First-principles data

Crystal  Space group  System  Functional  Remark  E$_{f}$ [eV/atom]
ordered WS$_{0.75}$Se$_{1.25}$  Cm  Cm order with 45% unlike pairs  PET-OMat-S (machine-learned potential)  doubtful: it includes the strain energy of another functional's geometry  -0.64
Ag1 Cl2 Li1  R$\bar{3}$m  -  PET-MAD-S 1.6 (machine-learned potential)  -  -1.36
Pb2Ga2Te5  P-3m1  -  SCAN  doubtful: it includes the strain energy of another functional's geometry  -0.19
N3 Sc2 Y1  P$\bar{3}$m1  -  PW91  -  -2.11
ordered Cd$_{0.5}$Zn$_{0.5}$S  P3m1  -  rSCAN  doubtful: it includes the strain energy of another functional's geometry  -0.88
ZrSi2O6  C222  -  DFT (r2SCAN)  doubtful: it includes the strain energy of another functional's geometry  -3.17
V4GeS8  F-43m  -  PET-OMat-S (machine-learned potential)  -  -0.85
Cs1 Rb1 S12 W4  F$\bar{4}$3m  -  LAK  doubtful: it includes the strain energy of another functional's geometry  -0.51